Simulation summary

According to DFT-PBEsol, Zr6MoW3 (Amm2) has a lowest zone-center optical phonon frequency (negative if imaginary) of 60.99 cm⁻¹. According to DFT-PBEsol, cubic AgHfZn2 (Fm-3m, cubic) has a N(E) within ~0.2 eV of E_F of 0.461 states/eV per atom, an average v_F of 5.227 10⁵ m/s, a G_VRH of 41.27 GPa, an aggregate Young's modulus Y (VRH) of 111.3 GPa, a C11 of 151.4 GPa and a C12 of 108.7 GPa. According to DFT-HSE06, monoclinic tungsten(VI) oxide (P2_1/c, monoclinic) (remark: doubtful) has a calculated band gap of 3.00 eV. Experiment gives WO3 (phase not stated) a band gap of 2.8 eV (orthorhombic). At the DFT-r2SCAN level, trigonal Au2BaLaSn2 (P-3m1, trigonal) (+0.5% uniaxial strain along [0001]) shows a volume per atom of 29.0 A^3/atom. At the RS-DDH+SOC level, orthorhombic H3Na2Rb (Immm, orthorhombic) shows a calculated band gap of 5.44 eV. At the DD-RSH-CAM level, rhombohedral MgN2Zr (R-3m, rhombohedral) shows a calculated band gap of 2.32 eV. At the PBEsol+DMFT level, orthorhombic Al5NbTi2 (Pmmm, orthorhombic) shows a maximum long-time d-shell magnetic moment in the paramagnetic phase of 0.112 μ_B, a max. instantaneous d moment of 1.727 μ_B and a mass enhancement m*/m of 1.126. At the DFT-PBEsol level, orthorhombic GaTaZr (Imma, orthorhombic) (remark: without LO-TO splitting) shows a top zone-centre optical mode of 288 cm⁻¹. At the HISS level, rhombohedral Ag3Co2 (R-3m, rhombohedral) (remark: doubtful: it relaxed to a cell whose proportions differ from the given one's by over 8%) shows a net magnetization of 0.77 μB/atom. According to DFT (LDA), trigonal Cs2F6Pd (P-3m1, trigonal) has a calculated band gap of 2.14 eV. At the r²SCAN+SOC level, tetragonal Ag2CuMo2 (I4mm, tetragonal) (at 8 GPa) shows a calculated band gap of 0.00 eV. According to HISS, 1T-manganese diselenide has a net magnetization of 1.00 μB/atom. Experiment gives MnSe2 (P-3m1) a saturation moment per atom of 1.3 μB (monolayer, film, approximate, MBE-grown on GaSe-seeded GaAs). According to LDA+SOC, cubic LiNaTe (F-43m, cubic) has a CBM effective mass of 0.22 m0. At the MS1 level, trigonal Au2BiCa2P (P3m1, trigonal) (at 4 GPa) shows a N(E) within ~0.2 eV of E_F of 0.102 states/eV per atom. According to DFT-PBEsol, hexagonal ordered W0.8Mo0.2C (P-6m2, hexagonal) has a room-temperature resistivity of 10.8 μΩ cm. According to PET-OMat-S (machine-learned potential), cubic H6Rb2Sn (Fm-3m, cubic) has a heat of formation of -0.02 eV atom⁻¹.